Mg$_{5}$HfO$_{4}$(BO$_{3}$)$_{2}$ in P2/m, no. 10 by HSE → computed band gap E$_{g}$ 4.00 eV
WMo$_{2}$Sb$_{4}$AsTe$_{2}$ in I4/mmm, no. 139 by r2SCAN+rVV10 → computed band gap E$_{g}$ 0.81 eV